Computed values

* polar orthorhombic (Pca21) Hf0.5Zr0.5O2 with Sn on 18.8% of the cation sites, stress-free, one quasi-random Hf13Zr13Sn6O64 cell: r2SCAN+rVV10 mean Bader charge of Sn 2.60 e, mean Bader charge of Hf 2.73 e, mean Bader charge of Zr 2.69 e, mean Bader charge of O -1.35 e
* pre-reactive complex of the abstraction HfI4 + SiH3 → HfI3 + SiH3I in the gas phase, spin doublet: ωB97X-D3(BJ) entropy at 298 K and 1 bar relative to the separated reactants -143.0 J/(mol K), Hf-Si distance (additional bond between the two reactants) 2.95 Å, Hf-Si Mayer bond order (additional bond between the two reactants) 0.38, total Hirshfeld charge on the first reactant's atoms 0.02 e, net spin population on the first reactant's atoms 0.49
* reaction Si2H6* + Cl* → SiH3SiH2* + HCl* on Mo(110) precovered with 8.9 Cl per nm², simulation cell of 1.12 nm² in the surface plane: rev-vdW-DF2 (remark: this method missed its lab check on clean surfaces' barriers; an adsorbed state may be short-lived; the layer rearranges into a higher form than its reference, and a lower one may exist; only an estimate, as no saddle converged) activation barrier from the separately adsorbed reactants 1.61 eV, reverse activation barrier from the separately adsorbed products 1.00 eV
* amorphous form of InGaZnO4, O atom (bonded to 2 In, 1 Ga and 1 Zn at 2.02 to 2.27 Å), no defects, quench #7: LAK on r2SCAN geometries (remark: such values missed their lab check; a learned potential made the glass) quadrupole coupling C_Q of ¹⁷O 2.66 MHz
* a-GaZnO (Ga:Zn = 1:5), Zn atom (bonded to 5 O at 1.95 to 2.30 Å), no defects, quench #2: r²SCAN (remark: such values missed their lab check; a learned potential made the glass) quadrupole coupling C_Q of ⁶⁷Zn 16.6 MHz, field-gradient asymmetry η 0.51
* monoclinic ZrO2 (space group P21/c), vacancy of O next to a vacancy of Zr, charge -1, spin 1/2, on the O site with 3 Zr at a mean 2.09 Å, about C1 symmetry, nucleus: Zr with 7 O at 2.05 to 2.27 Å, 4.63 Å from the atom with the most spin: r2SCAN on HSE06 geometries (remark: this charge is never the stable one) quadrupole coupling eQVzz/h of ⁹¹Zr -24.0 MHz, net spin on the atom (in its Voronoi cell) 0.002 electrons
* SiF4(ads) → SiF3(ads) + F(ads) on CoSi(100) with mixed Co/Si termination: RPBE//rev-vdW-DF2 (remark: DFT didn't follow the whole path; the reactant is unbound in this method, so this means little) activation barrier from the adsorbed reactant 1.16 eV
* F-doped silicon oxide (SiOF) with 7 at.% F (amorphous Si36F8O68 model), reaction Si-F + HF → Si-F + HF of one molecule with one Si-F bond, at one typical bond of length 1.58 Å, where the Si under attack is bound to F at 1.58 Å and three O at 1.60, 1.60 and 1.61 Å, and the departing F to 1 Si: r2SCAN+rVV10 (remark: not checked against measurements; the glass is a bond-switching model) energy of the molecule beside the bond before it reacts (relative to the free gas and the empty glass) -0.44 eV
* one zirconium atom incorporated on the scandium sublattice of Al3Sc at 2.6 Å below the Al/Sc-terminated (111) face: RPBE on rescaled rev-vdW-DF2 geometries (remark: the same calculation in rev-vdW-DF2 missed its lab check on pure metals) substitution energy (Zr taken from solid Zr, Sc returned to solid Sc) -0.25 eV, segregation energy (from the like site 4.9 Å deep, negative if this site is favored) -0.01 eV
* surface reaction CF2CO_ads → CFCO_ads + F_ads on single-crystal Ru(0001): rev-vdW-DF2 C-F distance in the transition state (breaking bond) 1.95 Å, magnitude of the transition state's imaginary frequency (rigid slab) 268 cm-1, net Bader charge on the adsorbate in the transition state -1.10 e, zero-point correction to the forward barrier -0.05 eV
* a-Si3N4 surface bearing 4.3 NH2 groups and 4.3 NH groups per nm², reaction [C5H7O2]* + Mo(cht)(CO)3 → [C5H7O2]Mo(cht)(CO)2* + CO (Mo(cht)(CO)3 = tricarbonyl(cycloheptatriene)molybdenum) at a full inhibitor layer of acetylacetone (enol) (bound by Hacac + NH2* → C5H7O2* + NH3; 3.4 per nm²), less one molecule per cell,, surface cell area 1.16 nm², p = 10 Pa: transition-state theory on r2SCAN+rVV10 (remark: not checked against measurements; an unconfirmed saddle; its edge-sharing tetrahedra may be unusually reactive; one patch of a glass that a learned potential made; the slab has a lower form; with estimated vibrations) Arrhenius activation energy of the reaction from the adsorbed state (250 °C) 1.49 eV, log10 of the prefactor of the reaction from the adsorbed state in s⁻¹ (250 °C) 13.3, log10 of the rate constant of the reaction from the adsorbed state in s⁻¹ (250 °C) -1.0, log10 of the reverse rate constant in s⁻¹ (250 °C) 8.5, log10 of the reaction probability per collision (250 °C) -12.4
* aluminum nitride AlN, calcium substituting for aluminum: DD-RSH-CAM (remark: a lower state may be missing; a further charge may be stable; this method missed its lab check) highest stable charge 2 e, lowest stable charge -1 e